First-principles data

At the derived from HSE06, and from the study of a defect (r2SCAN, against HSE06's band edges, with one trapped carrier's self-interaction removed) level, a lithium substitutional on magnesium (Li_Mg) in Mg2ZnS3 [Cc] shows a depth of the dopant acceptor level from the nearest band edge of 0.98 eV.
At the derived from HSE06, and from the study of a defect (r2SCAN, against HSE06's band edges, with one trapped carrier's self-interaction removed) level, a zinc substitutional on gallium (Zn_Ga) in gallium niobate [C2/m] shows a depth of the dopant acceptor level from the nearest band edge of 1.42 eV.
At the derived from HSE06 and from a hydrogen-like model (on r2SCAN's band mass) level, a lithium substitutional on beryllium (Li_Be) in ZnBe3Se4 [P-43m] shows a depth of the dopant acceptor level from the nearest band edge of 0.19 eV.
According to derived from HSE06 and from a hydrogen-like model (on r2SCAN's band mass), a zinc substitutional on indium (Zn_In) in ordered In0.75Al0.25P [P-43m] has a depth of the dopant acceptor level from the nearest band edge of 0.08 eV.